Computed values

[CHGNet 0.3.0 (machine-learned potential)] GaIn₃N₄ in Cm, under biaxial strain of -1.2% in the (001) plane: strain energy = 1.595 meV atom⁻¹, average of the two in-plane principal stresses (tension taken as positive) = -1.432 GPa
[r2SCAN meta-GGA] Mg2GeO4 in P-3m1 (remark: doubtful): hole eff. mass (directional harmonic avg.) = 9.117 m₀
[PBE+U] Rb2VO3 in Cmce: a = 6.017 Å, cell length b = 12.29 Å, c = 13.37 Å
[PW91] TiZrSi₂ in Pmn2₁: calculated band gap Eg = 0.00 eV
[DFT (PBEsol)] ScSbSeTe2, sheet (remark: doubtful): valence band maximum below the vacuum level = 5.02 eV
[DFT (PBEsol)] ZnMgLi₂H₆ in Fm-3m: volumetric mass density = 1.890 g cm⁻³, nearest-neighbor distance averaged over all atoms = 1.938 Å, a = 7.276 Å, average Li-site bond length (12 nearest neighbors) = 2.573 Å
[SCAN] HfTi3O8 in P-4m2: calculated Eg (direct) = 2.627 eV
[DFT (PBEsol)] BiAg₂ in R-3m: formation energy per atom = 0.16 eV atom⁻¹